Simulation summary

## orthorhombic UBN (Cmcm)
r2SCAN meta-GGA results
remark: metallic, and in good metals electrons carry most of the heat
Debye mean of the sound speeds: 3.79 km/s
highest sound speed in any direction: 6.13 km/s
lowest sound speed in any direction: 3.01 km/s
acoustic impedance of a polycrystal: 68.5 MRayl
least lattice thermal conductivity at 300 K by Cahill's model: 1.15 W/(m K)

## orthorhombic intermetallic SrCaSn (Pnma)
r2SCAN meta-GGA results
Debye mean of the sound speeds: 2.60 km/s
highest sound speed in any direction: 4.21 km/s
lowest sound speed in any direction: 2.04 km/s
acoustic impedance of a polycrystal: 15.4 MRayl
least lattice thermal conductivity at 300 K by Cahill's model: 0.43 W/(m K)

## tetragonal barium bismuth copper sulfide (BaBiCuS₃) (P4/nmm)
r2SCAN meta-GGA results
Debye mean of the sound speeds: 2.10 km/s
highest sound speed in any direction: 4.38 km/s
lowest sound speed in any direction: 1.35 km/s
acoustic impedance of a polycrystal: 22.0 MRayl
least lattice thermal conductivity at 300 K by Cahill's model: 0.49 W/(m K)

## cubic intermetallic UCo (I2₁3)
DFT (PBE) results
remark: metallic, and in good metals electrons carry most of the heat
Debye mean of the sound speeds: 2.13 km/s
highest sound speed in any direction: 4.67 km/s
lowest sound speed in any direction: 1.54 km/s
acoustic impedance of a polycrystal: 65.1 MRayl
least lattice thermal conductivity at 300 K by Cahill's model: 0.67 W/(m K)